Calculations on Pd₂NiRb₂O₆ in C2/m with r2SCAN+U shifted to the HSE06 gap yield a threshold energy for direct absorption of 1 per micrometer of 2.80 eV, a calculated onset energy in excess of the band gap Eg of 0.04 eV, a threshold energy for direct absorption of 10 per micrometer of 3.31 eV, a direct contribution to the absorption coefficient at 589 nm of 0.00 per μm and a limiting efficiency of a 0.5-micrometre-thick solar cell based on the direct absorption spectrum of 6.7 %.
With r2SCAN+rVV10 shifted to the HSE06 gap, we obtain for Sr(OH)I·4H₂O in P1̄ a threshold energy for direct absorption of 1 per micrometer of 4.70 eV, a calculated onset energy in excess of the band gap Eg of 0.09 eV, a threshold energy for direct absorption of 10 per micrometer of 5.78 eV, a direct contribution to the absorption coefficient at 589 nm of 0.00 per μm and a limiting efficiency of a 0.5-micrometre-thick solar cell based on the direct absorption spectrum of 0.0 %.
Calculations on NaCuCdF6 in P-31c with r2SCAN shifted to the HSE06 gap yield a threshold energy for direct absorption of 1 per micrometer of 4.09 eV, a calculated onset energy in excess of the band gap Eg of 0.09 eV, a threshold energy for direct absorption of 10 per micrometer of 4.18 eV, a direct contribution to the absorption coefficient at 589 nm of 0.00 per μm and a limiting efficiency of a 0.5-micrometre-thick solar cell based on the direct absorption spectrum of 0.0 %.
With r2SCAN shifted to the HSE06 gap, we obtain for NaGe(CO3)(PO4) in P21/m a threshold energy for direct absorption of 1 per micrometer of 6.88 eV, a calculated onset energy in excess of the band gap Eg of 0.50 eV, a threshold energy for direct absorption of 10 per micrometer of 7.82 eV, a direct contribution to the absorption coefficient at 589 nm of 0.00 per μm and a limiting efficiency of a 0.5-micrometre-thick solar cell based on the direct absorption spectrum of 0.0 %.
Calculations on H₂SO₅ in Pbca with r2SCAN+rVV10 shifted to the HSE06 gap yield a threshold energy for direct absorption of 1 per micrometer of 7.43 eV, a calculated onset energy in excess of the band gap Eg of 0.16 eV, a threshold energy for direct absorption of 10 per micrometer of 8.20 eV, a direct contribution to the absorption coefficient at 589 nm of 0.00 per μm and a limiting efficiency of a 0.5-micrometre-thick solar cell based on the direct absorption spectrum of 0.0 %.
With r2SCAN shifted to the HSE06 gap, we obtain for HfZrO4 in I41/a a threshold energy for direct absorption of 1 per micrometer of 6.06 eV, a calculated onset energy in excess of the band gap Eg of 0.08 eV, a threshold energy for direct absorption of 10 per micrometer of 6.27 eV, a direct contribution to the absorption coefficient at 589 nm of 0.00 per μm and a limiting efficiency of a 0.5-micrometre-thick solar cell based on the direct absorption spectrum of 0.0 %.
Calculations on HgYTlF₆ in P312 with r2SCAN shifted to the HSE06 gap yield a threshold energy for direct absorption of 1 per micrometer of 4.43 eV, a calculated onset energy in excess of the band gap Eg of 0.15 eV, a threshold energy for direct absorption of 10 per micrometer of 4.66 eV, a direct contribution to the absorption coefficient at 589 nm of 0.00 per μm and a limiting efficiency of a 0.5-micrometre-thick solar cell based on the direct absorption spectrum of 0.0 %.
With r2SCAN+U+rVV10 shifted to the HSE06 gap, we obtain for VNpTlCl₆ in P3̄1c a threshold energy for direct absorption of 1 per micrometer of 4.21 eV, a calculated onset energy in excess of the band gap Eg of 0.51 eV, a threshold energy for direct absorption of 10 per micrometer of 4.95 eV, a direct contribution to the absorption coefficient at 589 nm of 0.00 per μm and a limiting efficiency of a 0.5-micrometre-thick solar cell based on the direct absorption spectrum of 0.1 %.
Calculations on LiGeCl3 in R3m with r2SCAN+rVV10 shifted to the HSE06 gap yield a threshold energy for direct absorption of 1 per micrometer of 5.33 eV, a calculated onset energy in excess of the band gap Eg of 0.07 eV, a threshold energy for direct absorption of 10 per micrometer of 5.37 eV, a direct contribution to the absorption coefficient at 589 nm of 0.00 per μm and a limiting efficiency of a 0.5-micrometre-thick solar cell based on the direct absorption spectrum of 0.0 %.
Calculations on C₁₈H₁₈N₈Pd in P1̄ with r2SCAN+rVV10 shifted to the HSE06 gap yield a threshold energy for direct absorption of 1 per micrometer of 3.27 eV, a calculated onset energy in excess of the band gap Eg of 0.00 eV, a threshold energy for direct absorption of 10 per micrometer of 3.36 eV, a direct contribution to the absorption coefficient at 589 nm of 0.00 per μm and a limiting efficiency of a 0.5-micrometre-thick solar cell based on the direct absorption spectrum of 2.3 %.
Calculations on DySm₃O₆ in R3̄ with r2SCAN shifted to the HSE06 gap (remark: 4f levels left out) yield a threshold energy for direct absorption of 1 per micrometer of 5.57 eV, a calculated onset energy in excess of the band gap Eg of 0.08 eV, a threshold energy for direct absorption of 10 per micrometer of 6.44 eV, a direct contribution to the absorption coefficient at 589 nm of 0.00 per μm and a limiting efficiency of a 0.5-micrometre-thick solar cell based on the direct absorption spectrum of 0.0 %.
Calculations on KUB₂O₆ in R3̄ with r2SCAN+U shifted to the HSE06 gap yield a threshold energy for direct absorption of 1 per micrometer of 5.05 eV, a calculated onset energy in excess of the band gap Eg of 1.20 eV, a threshold energy for direct absorption of 10 per micrometer of 5.18 eV, a direct contribution to the absorption coefficient at 589 nm of 0.00 per μm and a limiting efficiency of a 0.5-micrometre-thick solar cell based on the direct absorption spectrum of 0.0 %.
With r2SCAN+rVV10 shifted to the HSE06 gap, we obtain for C₄H₇LiO₆ in P2₁/c a threshold energy for direct absorption of 1 per micrometer of 4.61 eV, a calculated onset energy in excess of the band gap Eg of 0.10 eV, a threshold energy for direct absorption of 10 per micrometer of 4.74 eV, a direct contribution to the absorption coefficient at 589 nm of 0.00 per μm and a limiting efficiency of a 0.5-micrometre-thick solar cell based on the direct absorption spectrum of 0.0 %.
With r2SCAN+rVV10 shifted to the HSE06 gap, we obtain for MnAgCsTe₂ in Cmme a threshold energy for direct absorption of 1 per micrometer of 2.86 eV, a calculated onset energy in excess of the band gap Eg of 0.28 eV, a threshold energy for direct absorption of 10 per micrometer of 3.11 eV, a direct contribution to the absorption coefficient at 589 nm of 0.00 per μm and a limiting efficiency of a 0.5-micrometre-thick solar cell based on the direct absorption spectrum of 5.8 %.
Calculations on C₁₇H₁₆Cl₂N₂ in P1̄ with r2SCAN+rVV10 shifted to the HSE06 gap yield a threshold energy for direct absorption of 1 per micrometer of 4.06 eV, a calculated onset energy in excess of the band gap Eg of 0.07 eV, a threshold energy for direct absorption of 10 per micrometer of 4.06 eV, a direct contribution to the absorption coefficient at 589 nm of 0.00 per μm and a limiting efficiency of a 0.5-micrometre-thick solar cell based on the direct absorption spectrum of 0.0 %.
With r2SCAN shifted to the HSE06 gap, we obtain for SnRh₂Na₂O₆ in C2/m a threshold energy for direct absorption of 1 per micrometer of 3.85 eV, a calculated onset energy in excess of the band gap Eg of 0.16 eV, a threshold energy for direct absorption of 10 per micrometer of 4.38 eV, a direct contribution to the absorption coefficient at 589 nm of 0.00 per μm and a limiting efficiency of a 0.5-micrometre-thick solar cell based on the direct absorption spectrum of 0.2 %.
With r2SCAN+U shifted to the HSE06 gap, we obtain for Ni₂CaK₃F₉ in P3̄m1 a threshold energy for direct absorption of 1 per micrometer of 6.86 eV, a calculated onset energy in excess of the band gap Eg of 0.32 eV, a threshold energy for direct absorption of 10 per micrometer of 6.91 eV, a direct contribution to the absorption coefficient at 589 nm of 0.00 per μm and a limiting efficiency of a 0.5-micrometre-thick solar cell based on the direct absorption spectrum of 0.0 %.
With r2SCAN shifted to the HSE06 gap, we obtain for MgSO4 in Pnma a threshold energy for direct absorption of 1 per micrometer of 9.25 eV, a calculated onset energy in excess of the band gap Eg of 1.23 eV, a threshold energy for direct absorption of 10 per micrometer of 9.98 eV, a direct contribution to the absorption coefficient at 589 nm of 0.00 per μm and a limiting efficiency of a 0.5-micrometre-thick solar cell based on the direct absorption spectrum of 0.0 %.
Calculations on C5H2N2O6U in C2/c with r2SCAN+rVV10 shifted to the HSE06 gap yield a threshold energy for direct absorption of 1 per micrometer of 3.62 eV, a calculated onset energy in excess of the band gap Eg of 0.00 eV, a threshold energy for direct absorption of 10 per micrometer of 4.44 eV, a direct contribution to the absorption coefficient at 589 nm of 0.00 per μm and a limiting efficiency of a 0.5-micrometre-thick solar cell based on the direct absorption spectrum of 0.8 %.
With r2SCAN shifted to the HSE06 gap, we obtain for Cs2RbPdF6 in I4/mmm a threshold energy for direct absorption of 1 per micrometer of 3.45 eV, a calculated onset energy in excess of the band gap Eg of 0.52 eV, a threshold energy for direct absorption of 10 per micrometer of 3.49 eV, a direct contribution to the absorption coefficient at 589 nm of 0.00 per μm and a limiting efficiency of a 0.5-micrometre-thick solar cell based on the direct absorption spectrum of 0.7 %.
With r2SCAN shifted to the HSE06 gap, we obtain for β-ytterbium disilicate a threshold energy for direct absorption of 1 per micrometer of 4.80 eV, a calculated onset energy in excess of the band gap Eg of 0.00 eV, a threshold energy for direct absorption of 10 per micrometer of 5.33 eV, a direct contribution to the absorption coefficient at 589 nm of 0.00 per μm and a limiting efficiency of a 0.5-micrometre-thick solar cell based on the direct absorption spectrum of 0.0 %.
With r2SCAN+rVV10 shifted to the HSE06 gap, we obtain for Ra4CaS5 in R-3m a threshold energy for direct absorption of 1 per micrometer of 3.34 eV, a calculated onset energy in excess of the band gap Eg of 0.17 eV, a threshold energy for direct absorption of 10 per micrometer of 3.87 eV, a direct contribution to the absorption coefficient at 589 nm of 0.00 per μm and a limiting efficiency of a 0.5-micrometre-thick solar cell based on the direct absorption spectrum of 1.9 %.
With r2SCAN shifted to the HSE06 gap, we obtain for NpBa₂CsO₅ in Immm a threshold energy for direct absorption of 1 per micrometer of 3.62 eV, a calculated onset energy in excess of the band gap Eg of 0.60 eV, a threshold energy for direct absorption of 10 per micrometer of 5.36 eV, a direct contribution to the absorption coefficient at 589 nm of 0.00 per μm and a limiting efficiency of a 0.5-micrometre-thick solar cell based on the direct absorption spectrum of 1.0 %.
With r2SCAN+U shifted to the HSE06 gap, we obtain for CuTi₃Sn₂P₆O₂₄ in P1 a threshold energy for direct absorption of 1 per micrometer of 3.64 eV, a calculated onset energy in excess of the band gap Eg of 0.01 eV, a threshold energy for direct absorption of 10 per micrometer of 5.21 eV, a direct contribution to the absorption coefficient at 589 nm of 0.00 per μm and a limiting efficiency of a 0.5-micrometre-thick solar cell based on the direct absorption spectrum of 0.3 %.